PBE+D3(BJ) gives a sheet of alpha-titanium(III) chloride (layer count 1) an energy of cleavage of 0.23 J/m^2.
PW91 predicts that trigonal Co2PtSi6 [P-3m1, #164] (remark: doubtful) has a mean density of states in a window of roughly ±0.2 eV centred on E_F of 0.251 states/eV per atom.
r²SCAN predicts that the (100) surface plane of orthorhombic WMoN2 [Imm2, #44] (thickness t = 5.7 Å) (remark: doubtful: it includes the strain energy of another functional's geometry) has a surface formation energy of 1.94 J/m^2.
LDA gives the (100) surface of Cr3Fe2 [C2/m] (11.4 Å film) a surface formation energy of 3.58 J/m^2.
rSCAN predicts that the (100) surface plane of monoclinic Mg5Se2Te3 [C2/m, #12] (thickness t = 4.6 Å) (remark: doubtful: it includes the strain energy of another functional's geometry) has a surface formation energy of 0.30 J/m^2.
PBEsol predicts that the (100) surface plane of orthorhombic Ga5P2As3 [Imm2, #44] (thickness t = 7.9 Å) has a surface formation energy of 0.76 J/m^2.
PBEsol predicts that Co2AgCu [Cm] has a magnetization M of 0.80 μB per atom.
PBEsol gives the (110) surface plane of bcc elemental iron (thickness t = 22.0 Å) a magnetization M of 2.28 μB per atom.